With DFT-r2SCAN, we obtain for CeB4 (P4/mbm, No. 127) an optical absorption per unit volume of a small spherical particle in water between 400 and 700 nm of 16 μm²/μm³ and an optical absorption per unit volume of a small spherical particle in water between 700 and 1350 nm of 6.1 μm²/μm³. With r2SCAN+rVV10, we obtain for BaNiIn (P21/m) an optical absorption per unit volume of a small spherical particle in water between 400 and 700 nm of 25 μm²/μm³ and an optical absorption per unit volume of a small spherical particle in water between 700 and 1350 nm of 7.5 μm²/μm³. Calculations on Ce2AmO6 (P-3m1, No. 164) with DFT-r2SCAN yield an optical absorption per unit volume of a small spherical particle in water between 400 and 700 nm of 6.7 μm²/μm³ and an optical absorption per unit volume of a small spherical particle in water between 700 and 1350 nm of 3.8 μm²/μm³. Calculations on Y3MgPd2 (P4/mmm) with DFT-r2SCAN yield an optical absorption per unit volume of a small spherical particle in water between 400 and 700 nm of 32 μm²/μm³ and an optical absorption per unit volume of a small spherical particle in water between 700 and 1350 nm of 7.2 μm²/μm³.